Computed values

α-cristobalite SiO2(101) surface with 4.9 single silanols/nm², etch step (*O)3Si(SH) + H2O(g) → (*O)2Si(OH)(SH) + *OH (H2O breaking the Si-O back bond), supercell cross-section 1.63 nm² / transition-state theory on HSE06-D3(BJ)//r2SCAN+rVV10 with a ωB97M-V cluster correction (remark: r2SCAN+rVV10 missed its lab check on barriers) / log base 10 of the number of barrier crossings per second per open site from the gas at 25 °C and 1 Torr: -21.0 / log base 10 of the number of barrier crossings per second per open site from the gas at 250 °C and 1 Torr: -11.4 / log base 10 of the number of barrier crossings per second per open site from the gas at 600 °C and 1 Torr: -6.1 / log10 of the rate constant in s⁻¹ for reaction from the adsorbed state at 25 °C: -19.3 / log10 of the rate constant in s⁻¹ for reaction from the adsorbed state at 250 °C: -6.2 / log10 of the rate constant in s⁻¹ for reaction from the adsorbed state at 600 °C: 0.8
(2×1) Si(100) with Cl on every dimer atom, one each, etch step (*Ge)(*Si)SiCl2 + Cl2(g) → (*Si)SiCl3 + *GeCl (Cl2 breaking the Si-Ge back bond; once the site has reacted with 1 Cl2; Ge in place of one of the site's Si neighbours), 1.18 nm^2 surface supercell / transition-state theory on HSE06-D3(BJ)//r2SCAN+rVV10 (remark: r2SCAN+rVV10 missed its lab check on barriers; a lower path may exist; includes the strain of a crowded layer) / log10 of the rate in s⁻¹ at which a free site reacts over the barrier with the gas at 1 Torr, 25 °C: -5.1 / log10 of the rate in s⁻¹ at which a free site reacts over the barrier with the gas at 1 Torr, 250 °C: -1.8 / log10 of the rate in s⁻¹ at which a free site reacts over the barrier with the gas at 1 Torr, 600 °C: 0.0 / log10 of the rate constant (s⁻¹) from the adsorbed state at 25 °C: 1.8 / log10 of the rate constant (s⁻¹) from the adsorbed state at 250 °C: 6.0
Si(001)-(2×1) with SB steps having rebonded edges and H passivation away from the reaction site, reaction GeH4(g) → GeH3* + H* (dissociative adsorption; GeH3 goes to the Ge atom and H to the Si atom) at two neighbouring rebonded atoms at a step's foot (bare Si and bare Ge), periodic surface cell, 4.73 nm² / transition-state theory on HSE06-D3(BJ)//r2SCAN+rVV10 (remark: r2SCAN+rVV10 missed its lab check on barriers) / decadic logarithm of the rate per available site in 1/s, from the gas phase over the barrier, at 1 Torr and 600 °C: 4.5 / decadic logarithm of the rate per available site in 1/s, from the gas phase over the barrier, at 1 Torr and 800 °C: 4.3 / decadic logarithm of the rate per available site in 1/s, from the gas phase over the barrier, at 1 Torr and 1000 °C: 4.1 / log10 of the rate constant in s⁻¹ from the adsorbed state at 400 °C: 11.1 / log10 of the rate constant in s⁻¹ from the adsorbed state at 600 °C: 11.3 / log10 of the rate constant in s⁻¹ from the adsorbed state at 800 °C: 11.4